DFT results

The adsorbed product of the step O-Sn(NMe2)3* + H2O → O-Sn(NMe2)2(OH)* + HNMe2 (earlier: Sn(NMe2)4 binds at O-H and loses NMe2 as HNMe2) on hydroxylated bixbyite In2O3(111), with 3.4 bridging OH per nm² (coverage 0.56 per nm²) was studied in r2SCAN on r2SCAN+rVV10 geometries (remark: the product may have lower forms), where its change in the vacuum energy level from the adsorbate-free to the adsorbate-covered surface equals 0.47 eV.
AlH3(N(CH3)3) adsorbed on Al-terminated RuAl(100) precovered with 1.9 chd per nm² (1.61 nm² cell, chd: 1,3-cyclohexadiene) was studied in rev-vdW-DF2 (remark: this method missed its lab check on clean surfaces), where its surface binding energy of the adsorbate, Eb (negative if bound) equals -2.29 eV.
Within r2SCAN+rVV10, a shorted capacitor of monoclinic (P21/c) HfO2 (001) between Pt(110) electrodes (8 cation planes thick, clamped to the polar phase's lattice, twofold axis a along the polar phase's long axis, fcc Pt strained to fit the film, abrupt single-domain model, planes counted from an interface, mean of both sides) (remark: not checked against measurements; the electrode is strained by up to 6.2%; an electrode reconstructed) is found to have an average atoms-in-molecules (AIM) charge per cation in cation layer 1 of 2.53 e, an average atoms-in-molecules (AIM) charge per cation in cation layer 2 of 2.64 e, an average atoms-in-molecules (AIM) charge per cation in cation layer 3 of 2.64 e and an average atoms-in-molecules (AIM) charge per cation in cation layer 4 of 2.64 e.
Within harmonic transition-state theory on RPBE//rev-vdW-DF2, the reaction CH3* → CH2* + H* on Si-terminated tetragonal MoSi2(112) precovered with 6.5 CH3 per nm² (A = 1.24 nm²) (remark: the surface itself rearranges; the layer rearranges into a higher form than its reference, and a lower one may exist; the layer has a lower arrangement that the search missed; may include a further rebuilding of the surface) is found to have a 200 °C forward rate constant, log10(k/s⁻¹) of 7.2, a 300 °C forward rate constant, log10(k/s⁻¹) of 8.1 and a 400 °C forward rate constant, log10(k/s⁻¹) of 8.7.
Within r²SCAN, interstitial B at the Si core of the basal 90° Shockley partial in SiC in P63mc (4H polytype, Burgers vector 1/3⟨1-100⟩, line along ⟨11-20⟩, glide plane (0001), core structure: glide set, with the double-period reconstruction, one defect per 12.3 Å of line) (remark: this method missed its lab check in Si; the clean core has a lower form, which was corrected for; the core shifts or is rebuilt, so it depends on the defects' spacing) is found to have a defect–dislocation binding energy for q = +1, positive for attraction of 3.27 eV, a defect–dislocation binding energy for q = 0, positive for attraction of 4.45 eV and a defect–dislocation binding energy for q = -1, positive for attraction of 4.04 eV.
An O atom (bonded to 3 Ga; 3.44 Å from the defect) at an O vacancy (charge +2; the missing O was bonded to 3 Ga; nearest metals Ga at 1.6 Å, Ga at 2.5 Å, Ga at 2.7 Å, Ga at 3.2 Å and Ga at 3.3 Å) in non-crystalline Ga2O3 was studied in r²SCAN (remark: not checked against measurements; a learned potential made the glass; without the cell's charged background, about 0.2 eV higher per unit of positive charge; with the core hole its sign may differ), where its initial-state O 1s binding energy relative to the average for oxygen in the defect-free film equals 0.58 eV and its initial-state chemical shift of the O 1s XPS binding energy from the same atom's defect-free value equals 0.20 eV.
Within r2SCAN on r2SCAN+rVV10 geometries, an O atom (in a molecule with no bond to the surface; bonded to C; one of 2 alike) of intact adsorbed RuCpEt(CO)2 on α-cristobalite SiO2 (101) with silanol number αOH = 4.9 nm⁻² (single silanols) (surface coverage 0.61 nm⁻²) is found to have an O Bader charge (ground state) of -1.16 e, a Bader charge on O in the core-hole state, including the charge of the hole of -0.68 e, an adsorbate Bader electron gain in the core-hole state (overstates charge transfer) of 0.05 and a range (max − min) of O 1s shifts over like atoms in the initial-state approximation of 0.14 eV.
A surface O atom (bonded to H and Sn, and to Ga of the adsorbate; donating an H bond to O; 0.1 Å above the adsorbate-free surface's top heavy atom) beside the adsorbed product of the step O-GaEt2* + H2O → O-GaEt(OH)* + C2H6 (earlier: GaEt3 binds at O-H and loses Et as C2H6) on hydroxylated rutile-phase SnO2(110) with 4.7 on-top OH and 4.7 bridging OH per square nanometre (surface coverage 0.78 nm⁻²) was studied in r2SCAN+rVV10 (remark: the product may have lower forms), where its O–H bond length equals 0.98 Å, its O–Sn bond length equals 2.10 Å, its surface–adsorbate O–Ga bond length equals 1.95 Å and its H-bond distance between its own H and the accepting O atom equals 2.02 Å.